Calculated properties

As dangling bond (backed by one Al, one Ga and one In) with added O near the interface of Al$_2$O$_3$ on As-terminated In$_{0.5}$Ga$_{0.5}$As(001), In$_{0.5}$Ga$_{0.5}$As side of interface 2 with Al$_2$O$_3$ (lower In$_{0.5}$Ga$_{0.5}$As(001) face, As-terminated), distance 0.8 Å by HSE06 (remark: one site in one model; a metastable level; a lower structure may be missing; the passivant also bonds to other atoms; this method missed its lab check) => 0/-1 CTL relative to the In$_{0.5}$Ga$_{0.5}$As VBM 0.30 eV